| Compound | Space group | System | Method | Remark | Result |
|---|---|---|---|---|---|
| NbCoRuSi2 | I-4m2 | on the lattice of NbCoNiSi2 | GGA-PBEsol | - | density of states N(E) averaged over approximately E_F ± 0.2 eV 0.675 states/eV per atom |
| CoGe2 | Fm-3m | in the CoSi2 lattice | MACE-MPA-0 (machine-learned potential) | - | lowest zone-center optical phonon frequency (negative if imaginary) 251.6 1/cm |
| V2O | P-3m1 | - | HISS | - | lowest zone-center optical phonon frequency (negative if imaginary) 30.24 1/cm |
| Cs4AuHCl2 | P2/m | - | GGA-PBEsol | - | ΔH_f -1.07 eV/atom |
| Nb8TeSe3 | I4mm | - | HISS | - | density of states N(E) averaged over approximately E_F ± 0.4 eV 0.458 states/eV per atom |
| RbNaMgCl4 | I4mm | - | rSCAN | - | ΔH_f -2.10 eV/atom |
| CdInSbSe | R3m | in the CdGaSbSe lattice | revM11 | - | theoretical smallest valence-to-conduction band gap at the same k-point 4.645 eV |
| Mg4CdZnO6 | C2/m | - | GGA-PBEsol | - | bulk modulus B 157 GPa |
| Hf2CS | R3m | - | HSE06 hybrid DFT | doubtful: the average over energy may be far from the value at the Fermi level itself, and can even change the other way | density of states N(E) averaged over approximately E_F ± 0.2 eV 0.086 states/eV per atom |
| Sc2InN | R-3m | - | HSE06 hybrid DFT | - | density of states N(E) averaged over approximately E_F ± 0.2 eV 0.400 states/eV per atom; mean Fermi speed 5.804 10⁵ m/s; G_VRH 77.15 GPa; E_Hill 187.6 GPa; elastic tensor component C11 226.6 GPa; elastic tensor component C12 62.54 GPa |
| BaCa2Bi2 | P-3m1 | - | r2SCAN meta-GGA | - | average ε_∞ 7.803; polarization-averaged long-wavelength refractive index 2.793 |
| wolframite-type NiMoO4 | - | - | HSE12s | not the ground state | magnetization M 0.33 Bohr magnetons per atom |